Simulation summary

[DFT (PBE)] VTaC2 in No. 166: volume = 10 Å³/atom
[PBE+D3(BJ)] InGaSSe in No. 160: volume = 25 Å³/atom
[DFT (PBEsol)] MgCd2ZnTe3S in No. 1: volume = 30 Å³/atom
[DFT (PBEsol)] HfNi4As2 in No. 136: volume = 13 Å³/atom
[PBE+U] NaLiTaVO6 in No. 146: volume = 11 Å³/atom
[DFT (PBEsol)] Ru2ZnSi in No. 123: volume = 13 Å³/atom
[DFT (PBE)] AgCuAs2S2 in No. 31: volume = 22 Å³/atom
[r2SCAN meta-GGA] Ti2Ni2GeSi in No. 11: volume = 13 Å³/atom